Calculated properties

* PbZnUO5 (C2/c): DFT (r2SCAN) m_e* 20.00 mₑ